DFT results

| Compound | Space group | Case | Functional | Remark | Result |
|---|---|---|---|---|---|
| cubic diamond (carbon) | - | substitutional Br atom | r2SCAN with HSE06 band edges | such peaks were too low in GaN | PL band maximum ħω_max for radiative capture of a VBM hole in charge state 0 2.38 eV |
| hafnium zirconate (HfZrO4) | P2_1 | P interstitial, ordered alloy | r2SCAN with HSE06 band edges | a lower state may be missing; such peaks were too low in GaN | PL band maximum ħω_max for radiative capture of a VBM hole in charge state -1 1.80 eV |
| B-Ta2O5 | C2/c | Ga on Ta's site | r2SCAN with HSE06 band edges | such peaks were too low in GaN | luminescence peak if a centre of charge -1 captures an electron radiatively 2.03 eV |
| α-aluminium oxide | - | Nb on the Al site | r2SCAN with HSE06 band edges | such peaks were too low in GaN | luminescence peak if a centre of charge +2 captures an electron radiatively 3.13 eV |
| rhombohedral barium titanium oxide | - | Al interstitial | r2SCAN with HSE06 band edges | a lower state may be missing; such peaks were too low in GaN | PL band maximum ħω_max for radiative capture of a VBM hole in charge state +2 2.54 eV |
| Dy2O3 | Ia-3 | As on Dy's site, on the 8a site with 6 O neighbours at a mean 2.28 Å | r2SCAN with HSE06 band edges | such peaks were too low in GaN | PL band maximum ħω_max for radiative capture of a VBM hole in charge state -2 2.87 eV |
| HfO2 | P42/nmc | Al on Hf's site | r2SCAN with HSE06 band edges | such peaks were too low in GaN; this method missed its lab check on levels | luminescence peak if a centre of charge 0 captures an electron radiatively 3.52 eV |
| 3R-molybdenum(IV) sulfide | R3m | Zr on the Mo site | r2SCAN+rVV10 with HSE06 band edges | such peaks were too low in GaN | PL band maximum ħω_max for radiative capture of a VBM hole in charge state -2 0.70 eV |
| alpha-arsenic(III) selenide | - | Ti interstitial | r2SCAN+rVV10 with HSE06 band edges | a lower state may be missing; such peaks were too low in GaN | PL band maximum ħω_max for radiative capture of a VBM hole in charge state +1 1.02 eV |
| hexagonal boron nitride | - | S on the N site | r2SCAN+rVV10 with HSE06 band edges | such peaks were too low in GaN; this method missed its lab check on levels | PL band maximum ħω_max for radiative capture of a VBM hole in charge state 0 3.29 eV |
| alpha-beryllia | - | Ga on the Be site | r2SCAN with HSE06 band edges | such peaks were too low in GaN; this method missed its lab check on levels | PL band maximum ħω_max for radiative capture of a VBM hole in charge state -1 5.13 eV |
| β-trisilicon tetranitride | P6_3/m | Al on the Si site | r2SCAN with HSE06 band edges | such peaks were too low in GaN; this method missed its lab check on levels | luminescence peak if a centre of charge 0 captures an electron radiatively 4.32 eV |
| 2H-tungsten disulphide | - | Fe interstitial | r2SCAN+rVV10 with HSE06 band edges | a lower state may be missing; such peaks were too low in GaN | PL band maximum ħω_max for radiative capture of a VBM hole in charge state 0 0.72 eV |
| InAl7N8 | Cm | La on In's site, an ordered alloy | r2SCAN with HSE06 band edges + a polaron self-interaction correction | such peaks were too low in GaN | luminescence peak if a centre of charge +1 captures an electron radiatively 2.82 eV |
| 2H-WSe2 | P63/mmc | Si on Se's site | r2SCAN+rVV10 with HSE06 band edges | such peaks were too low in GaN | luminescence peak if a centre of charge 0 captures an electron radiatively 0.72 eV |
| calcium difluoride (CaF2) | Fm-3m | As on the Ca site | r2SCAN with HSE06 band edges | such peaks were too low in GaN | PL band maximum ħω_max for radiative capture of a VBM hole in charge state 0 3.44 eV |